DFT results

Crystal, Space group, Theory, CBM energy minus n-type Fermi-level pinning energy [eV], E_pin(p-type) − E_VBM [eV]
Cu2ZnSiTe4, I-42m, "the study of doping limits (r²SCAN, against HSE06's band edges)", 0.66, -0.10
HgCd2Se3, Cc, "the study of doping limits (r²SCAN+rVV10, against HSE06's band edges)", -0.61, -0.06